r²SCAN+rVV10 with HSE06 band edges run on P21/c CaTiSiO5(100) on P63/mmc K3P(10-11) finished: valence offset (film less substrate) = -3.80 eV, conduction offset (film less substrate) = 0.07 eV
r²SCAN+rVV10 with HSE06 band edges run on cubic AlAs(110)/tetragonal RbAgO(100) heterojunction finished: valence offset (film less substrate) = 0.94 eV, conduction offset (film less substrate) = 0.04 eV